Within r2SCAN+U, the (21-31) surface of Y3VO6 [R-3, No. 148] is found to have an adsorption energy for NH3 bound to a cationic metal or metalloid centre of -1.13 eV.

Within r2SCAN+U, the (1 1 2) surface of ZrWO4 [I41/amd, No. 141] is found to have an adsorption energy for NH3 bound to a cationic metal or metalloid centre of -1.20 eV.

The (0 1 0) surface of CrVO4-III (on: cation) was studied in r2SCAN+U, where its adsorption energy for NH3 bound to a cationic metal or metalloid centre equals -1.52 eV.

Within r2SCAN, the (101) surface of BaB4O7 [Pnma] is found to have an adsorption energy for NH3 bound to a cationic metal or metalloid centre of -0.86 eV.

The (1 2 1) surface of GdScO3 [Pnma, No. 62] was studied in r2SCAN, where its adsorption energy for NH3 bound to a cationic metal or metalloid centre equals -1.26 eV.

Within r2SCAN+U, the (10-11) surface of CaMnZr2O6 [R3, No. 146] (on: cation) (remark: with the NH3 split) is found to have an adsorption energy for NH3 bound to a cationic metal or metalloid centre of -1.31 eV.

Within r2SCAN, the (001) surface of RbY3O5 [Pnma] (on: cation) (remark: with the NH3 split) is found to have an adsorption energy for NH3 bound to a cationic metal or metalloid centre of -0.87 eV.

The (211) surface of Gd2Mn2O7 [Fd-3m] was studied in r2SCAN, where its adsorption energy for NH3 bound to a cationic metal or metalloid centre equals -1.18 eV.

The (0 0 1) surface of SrGd2O4 [Pnma, No. 62] was studied in r2SCAN, where its adsorption energy for NH3 bound to a cationic metal or metalloid centre equals -0.88 eV.

The (1 0 0) surface of HfSnO4 [Cmmm, No. 65] was studied in r2SCAN, where its adsorption energy for NH3 bound to a cationic metal or metalloid centre equals -1.66 eV.

Within r2SCAN, the (1 0 0) surface of K2MgMoO2(AsO4)2 [P1, No. 1] (on: cation) (remark: with the NH3 split) is found to have an adsorption energy for NH3 bound to a cationic metal or metalloid centre of -2.53 eV.

Within r2SCAN+U, the (1 1 2) surface of YCoO3 [Pnma, No. 62] (on: cation) (remark: with the NH3 split) is found to have an adsorption energy for NH3 bound to a cationic metal or metalloid centre of -1.36 eV.

Within r2SCAN+U, the (100) surface of CaMn2O4 [Pbcm] is found to have an adsorption energy for NH3 bound to a cationic metal or metalloid centre of -0.83 eV.

Within r2SCAN, the (01-12) surface of ScCrO3 [R-3] (on: cation) is found to have an adsorption energy for NH3 bound to a cationic metal or metalloid centre of -1.29 eV.

The (1 0 0) surface of double perovskite Ba2NiWO6 (on: cation) was studied in r2SCAN+U, where its adsorption energy for NH3 bound to a cationic metal or metalloid centre equals -0.86 eV.

Within r2SCAN+U, the (01-12) surface of CoAl3O6 [R3] is found to have an adsorption energy for NH3 bound to a cationic metal or metalloid centre of -1.56 eV.